DFT results

| Crystal | Symmetry | Case | Functional | Frequency ω at which the normalized cumulative κL reaches 50% [cm⁻¹] | Frequency ω at which the normalized cumulative κL reaches 90% [cm⁻¹] |
|---|---|---|---|---|---|
| Mg2SiO4 | P-3m1 | at 300 K | r2SCAN | 128 | 303 |
| In2SeS2 | I41md | at 300 K | r²SCAN+rVV10 | 23 | 136 |
| AgCu2MnS4 | I-42m | at 300 K | r2SCAN | 29 | 112 |
| SrFeTeO6 | C2 | at 300 K | r²SCAN+U | 69 | 230 |
| LaLuO3 | R-3 | at 300 K | r2SCAN | 47 | 135 |
| βII-Li2ZnSiO4 | - | at 600 K | r2SCAN | 72 | 188 |
| Ca2RhTiO6 | P21/c | at 300 K | r2SCAN | 84 | 200 |
| BaSnS3 | Pnma | at 600 K | r²SCAN+rVV10 | 42 | 104 |
| Cs3B6H12Se4Br | P63mc | at 300 K | r2SCAN | 27 | 52 |
| TaS3 | P21/m | at 300 K | r²SCAN+rVV10 | 36 | 120 |
| Mg2V2O7 | C2/c | at 600 K | r2SCAN | 88 | 365 |
| Li2BaMg(PO4)2 | P-3 | at 600 K | r2SCAN | 62 | 321 |
| CuMnGaSe3 | Cm | at 300 K | r2SCAN | 31 | 81 |
| Ca10(PO4)6Se | P-3 | at 300 K | r2SCAN | 69 | 235 |
| TiW3 | Fm-3m | at 300 K | r2SCAN | 83 | 132 |
| AlGeTe3 | P-31m | at 300 K | r²SCAN+rVV10 | 37 | 72 |
| CaSb4Te7 | P-3m1 | at 300 K | r²SCAN+rVV10 | 38 | 108 |
| MoO(PO4) | Cc | at 600 K | r²SCAN+U | 67 | 313 |
| K6MgBr8 | Fm-3m | at 300 K | r²SCAN+rVV10 | 39 | 87 |
| beta-ZnB4O7 | - | at 300 K | r2SCAN | 103 | 322 |
| InTe | P-6m2 | at 300 K | r²SCAN+rVV10 | 31 | 57 |
| BaCo2Sn2O7 | C2/m | at 300 K | r²SCAN+U | 64 | 262 |
| CuInSeS | Cc | at 300 K | r2SCAN | 28 | 53 |
| InRuO4 | P21/c | at 600 K | r2SCAN | 71 | 215 |
| Zn3MoN4 | Pmn21 | at 300 K | r2SCAN | 63 | 139 |
| BaTm2S4 | Pnma | at 300 K | r²SCAN+rVV10 | 43 | 104 |
| HgVO3 | P-1 | at 300 K | r²SCAN+rVV10 | 83 | 494 |
| NiCN2 | P63/mmc | at 300 K | r2SCAN | 101 | 213 |
| MgMn5O8 | I-4m2 | at 300 K | r²SCAN+U | 77 | 257 |
| B6O | Cmcm | at 600 K | r2SCAN | 183 | 426 |
| Ba2YGaTe5 | Cmc21 | at 300 K | r²SCAN+rVV10 | 31 | 77 |
| Ag2FeAlO4 | P-3m1 | at 300 K | r²SCAN+U | 95 | 272 |